Computed values

Compound, Case, Functional, Remark, Result
5-layer MoS₂ van der Waals homostructure with an AbA/BcB/CaC/AbA/BcB stacking pattern, "sites lettered from the bottom, anions in capitals", optB86b-vdW, not checked against measurements, interlayer spacing between layers 1 and 2 from the bottom (nearest atomic planes) 3.036 Å; interlayer spacing between layers 2 and 3 from the bottom (nearest atomic planes) 3.034 Å; interlayer spacing between layers 3 and 4 from the bottom (nearest atomic planes) 3.034 Å; interlayer spacing between layers 4 and 5 from the bottom (nearest atomic planes) 3.036 Å
5-layer stack of BN in Ab Ba Ac Ba Ab stacking, "sites lettered from the bottom, anions in capitals", optB86b-vdW, not checked against measurements, interlayer spacing between layers 1 and 2 from the bottom (nearest atomic planes) 3.271 Å; interlayer spacing between layers 2 and 3 from the bottom (nearest atomic planes) 3.246 Å; interlayer spacing between layers 3 and 4 from the bottom (nearest atomic planes) 3.246 Å; interlayer spacing between layers 4 and 5 from the bottom (nearest atomic planes) 3.271 Å
5-layer stack of WSe2 in AbA CaC AbA BcB CaC stacking, "sites lettered from the bottom, anions in capitals", rev-vdW-DF2, not checked against measurements, interlayer spacing between layers 1 and 2 from the bottom (nearest atomic planes) 3.186 Å; interlayer spacing between layers 2 and 3 from the bottom (nearest atomic planes) 3.186 Å; interlayer spacing between layers 3 and 4 from the bottom (nearest atomic planes) 3.185 Å; interlayer spacing between layers 4 and 5 from the bottom (nearest atomic planes) 3.185 Å
8-layer stack of H-MoTe2 in AbA BcB CaC AbA BcB CaC AbA BcB stacking, "sites lettered from the bottom, anions in capitals", optB86b-vdW, not checked against measurements, interlayer spacing between layers 1 and 2 from the bottom (nearest atomic planes) 3.449 Å; interlayer spacing between layers 2 and 3 from the bottom (nearest atomic planes) 3.454 Å; interlayer spacing between layers 3 and 4 from the bottom (nearest atomic planes) 3.457 Å; interlayer spacing between layers 4 and 5 from the bottom (nearest atomic planes) 3.457 Å; interlayer spacing between layers 5 and 6 from the bottom (nearest atomic planes) 3.456 Å; interlayer spacing between layers 6 and 7 from the bottom (nearest atomic planes) 3.454 Å
4L WS₂ (AbA/BcB/CbC/AcA), "sites lettered from the bottom, anions in capitals", rev-vdW-DF2, not checked against measurements, interlayer spacing between layers 1 and 2 from the bottom (nearest atomic planes) 3.051 Å; interlayer spacing between layers 2 and 3 from the bottom (nearest atomic planes) 3.055 Å; interlayer spacing between layers 3 and 4 from the bottom (nearest atomic planes) 3.051 Å